Calculated properties

AlBNP (No. 187), biaxial ε$_{∥}$ = +2%, (0001) plane | PBE+D3 | strain energy per atom: 19.93 meV atom⁻¹ | average in-plane stress (σ$_{xx}$ + σ$_{yy}$)/2 (tensile > 0): 10.32 GPa
Mo$_{2}$S$_{3}$Te (No. 187), biaxial ε$_{∥}$ = +2%, (0001) plane | MACE-MPA-0+D3(BJ) (machine-learned potential) | strain energy per atom: 11.92 meV atom⁻¹ | average in-plane stress (σ$_{xx}$ + σ$_{yy}$)/2 (tensile > 0): 4.745 GPa
NbP (niobium monophosphide) (No. 109), biaxial ε$_{∥}$ = -3%, (001) plane | r²SCAN+rVV10 | strain energy per atom: 35.60 meV atom⁻¹ | average in-plane stress (σ$_{xx}$ + σ$_{yy}$)/2 (tensile > 0): -12.10 GPa
PdNi6AgIn4 (Pmm2), +2.25% biaxial strain in the (001) plane, other dimensions held | PET-OMAD-S (machine-learned potential) | strain energy per atom: 12.91 meV atom⁻¹ | average in-plane stress (σ$_{xx}$ + σ$_{yy}$)/2 (tensile > 0): 5.389 GPa
NbTa2O6 (P-3m1), +1.2% biaxial strain in the (0001) plane | CHGNet 0.3.0 (machine-learned potential) | strain energy per atom: 2.089 meV atom⁻¹ | average in-plane stress (σ$_{xx}$ + σ$_{yy}$)/2 (tensile > 0): 2.388 GPa
Zr$_{4}$CP$_{4}$ (No. 139), biaxial ε$_{∥}$ = +0.75%, (001) plane | PBEsol | strain energy per atom: 1.442 meV atom⁻¹ | average in-plane stress (σ$_{xx}$ + σ$_{yy}$)/2 (tensile > 0): 1.303 GPa
SiO$_{2}$ (silicon(IV) oxide) (No. 20), biaxial ε$_{∥}$ = +1%, (001) plane | PBEsol | strain energy per atom: 0.618 meV atom⁻¹ | average in-plane stress (σ$_{xx}$ + σ$_{yy}$)/2 (tensile > 0): 0.686 GPa
Zn$_{2}$SeTe (No. 3), biaxial ε$_{∥}$ = -1.2%, (100) plane | PBEsol | strain energy per atom: 2.328 meV atom⁻¹ | average in-plane stress (σ$_{xx}$ + σ$_{yy}$)/2 (tensile > 0): -1.399 GPa
Sn$_{2}$Sb$_{2}$Se$_{5}$ (No. 8), -3% axial strain in the [100] direction | r²SCAN | strain energy per atom: 4.418 meV atom⁻¹ | uniaxial stress (tension positive): -1.656 GPa
Bi$_{2}$Te$_{3}$ (dibismuth tritelluride) (No. 166), biaxial ε$_{∥}$ = -0.8%, (0001) plane | r²SCAN+D3(BJ)-ATM+SOC | strain energy per atom: 0.872 meV atom⁻¹ | average in-plane stress (σ$_{xx}$ + σ$_{yy}$)/2 (tensile > 0): -0.505 GPa
La$_{2}$AlInGeSi (No. 44), -1.5% axial strain in the [100] direction | PET-OMat-S (machine-learned potential) | strain energy per atom: 1.161 meV atom⁻¹ | uniaxial stress (tension positive): -1.013 GPa
indium aluminum antimonide (InAl$_{2}$Sb$_{3}$) (No. 156), +1% axial strain in the [1-100] direction | PET-OMAD-S (machine-learned potential) | strain energy per atom: 0.683 meV atom⁻¹ | uniaxial stress (tension positive): 0.676 GPa